Simulation summary

We ran PBE+D3(BJ) on Bi4Se3Te3 (space group Pm, No. 6) (+0.5% biaxial strain parallel to (001)) and found that its d_max from Te to its first coordination shell is 3.323 angstrom and its strain perpendicular to the (001) plane is -0.588 %. We ran DFT (LDA) on Zn3CTe (space group Pmmm) (at 16 GPa) and found that its d_max from Te to its first coordination shell is 2.577 angstrom and its relative volume change is -12.25 %. When PdPTe (space group Cm) (+2% uniaxial strain along [100]) is calculated with DFT (LDA), the d_max from Te to its first coordination shell is 2.765 angstrom and the mean strain normal to the load axis is -0.738 %. We ran PBE+D3(BJ) on W2S3Te (space group Imm2, No. 44) and found that its d_max from Te to its first coordination shell is 2.718 angstrom. We ran PBE+D3(BJ) on Ga5In3TeSe7 (space group Cm, No. 8) (+2.4% biaxial strain parallel to (100)) and found that its d_max from Te to its first coordination shell is 2.817 angstrom and its strain perpendicular to the (100) plane is -1.546 %. When Mg2Cd4ZnHgTe8 (space group Imm2) is calculated with DFT-PBE, the d_max from Te to its first coordination shell is 2.877 angstrom. When Hg3Cd2ZnS3Te3 (space group Cm, No. 8) (+0.5% biaxial strain parallel to (001)) is calculated with DFT-r2SCAN, the d_max from Te to its first coordination shell is 2.831 angstrom and the strain perpendicular to the (001) plane is -0.398 %. We ran DFT-PBEsol on Te11Se (space group C2) (+2% biaxial strain in the (001) plane) and found that its d_max from Te to its first coordination shell is 2.939 angstrom and its strain perpendicular to the (001) plane is -2.357 %.